Computed values

DFT (PBEsol) predicts that Ca<sub>2</sub>Pd<sub>2</sub>Ge (space group Fdd2, orthorhombic) has a lattice constant a of 9.842 Å, a lattice constant b of 15.39 Å, a lattice constant c of 5.540 Å, a density of 5.790 g/cm³, a mean distance to the nearest neighbour of 2.696 Å and a shortest distance between two atoms of 2.483 Å.

DFT (PBE) gives an oxygen atom occupying a nitrogen lattice site (site 2 of 3) in ordered Sc<sub>0.75</sub>In<sub>0.25</sub>N (space group P4/mmm, tetragonal) (under -2.4% of biaxial strain in the (001) plane, 1 in 16) a lattice constant a of 4.462 Å, a lattice constant c of 4.645 Å, a mean distance from the doped site to its 6 nearest neighbours of 2.310 Å and a change in volume per atom of -0.144 %.